First-principles data

- amorphous-phase InGaZnO₄, O atom (bonded to 1 In and 3 Zn; 2.84 Å from the defect) at interstitial H (charge -1; as a hydroxyl; nearest metals Zn at 2.5 Å, Ga at 2.7 Å, Zn at 2.7 Å, In at 2.8 Å and Zn at 2.8 Å): HSE06 on r2SCAN geometries (remark: such values missed their lab check; a learned potential made the glass; metals trap two of the electrons, and in HSE06 such forms are almost never as stable as charge +1; includes a lasting rearrangement of the glass) ¹⁷O NMR quadrupolar coupling parameter C_Q 1.28 MHz
- non-crystalline In–Ga–Zn oxide with [In]:[Ga]:[Zn] = 2:1:1, O atom (bonded to 1 In, 1 Ga and 1 Zn; 2.75 Å from the defect) at an O vacancy holding two H (charge 0; as two H on metals; the missing O was bonded to 4 In; nearest metals In at 1.9 Å, In at 2.4 Å, In at 2.6 Å, In at 3.5 Å and In at 3.6 Å): HSE06 on r2SCAN geometries (remark: such values missed their lab check; a learned potential made the glass; includes a lasting rearrangement of the glass) ¹⁷O NMR quadrupolar coupling parameter C_Q 2.61 MHz
- non-crystalline In–Ga–Zn oxide with [In]:[Ga]:[Zn] = 1:2:1, O atom (bonded to 2 Ga and 2 Zn at 1.81 to 2.33 Å), defect-free, quenched sample 1: HSE06 on r2SCAN geometries (remark: such values missed their lab check; a learned potential made the glass) ¹⁷O NMR quadrupolar coupling parameter C_Q 2.92 MHz
- non-crystalline In–Ga–Zn oxide with [In]:[Ga]:[Zn] = 2:1:3, O atom (bonded to 2 In, 1 Ga and 1 Zn; 3.89 Å from the defect) at interstitial H (charge +1; as a hydroxyl; nearest metals Ga at 2.4 Å, In at 2.6 Å, In at 2.7 Å, In at 2.8 Å and In at 3.1 Å): DFT (r2SCAN) (remark: such values missed their lab check; a learned potential made the glass) ¹⁷O NMR quadrupolar coupling parameter C_Q -2.83 MHz, EFG asymmetry parameter η 0.75